First-principles data

Ge in Fd-3m, under a constant hydrostatic pressure of 8 GPa, in shear on (111) along [11-2], other stresses relaxed, stress and strain counted from the hydrostatic state | r²SCAN | strain enthalpy at 21% shear strain 103.8 meV atom⁻¹ | strain enthalpy at 24.5% shear strain 130.7 meV atom⁻¹ | strain enthalpy at 28% shear strain 157.4 meV atom⁻¹